compound	space group	method	net moment [μB/atom]
YPtAs	P6<sub>3</sub>mc, hexagonal	DFT (PBEsol)	0.0
KMnCr<sub>2</sub>Te<sub>3</sub>	P2<sub>1</sub>/m, monoclinic	DFT (PBE)	0.0